| Compound | Case | Theory | Remark | r(Cl-Ga) at the TS, bond formed [Å] | r(Si-F) at the TS, bond formed [Å] | Si-Cl separation at the saddle point (bond broken in the reaction) [Å] | F-Ga separation at the saddle point (bond broken in the reaction) [Å] | Minimum possible magnitude of the TS imaginary frequency [cm-1] |
|---|---|---|---|---|---|---|---|---|
| amorphous GaF3 | ligand transfer F* + SiCl4 → Cl* + SiFCl3, which hands Cl to a top Ga atom (originally bonded to 5 F), 1.39 nm² cell | r²SCAN+rVV10 | one site of one small amorphous model | 2.36 | 2.13 | 2.18 | 1.82 | 72 |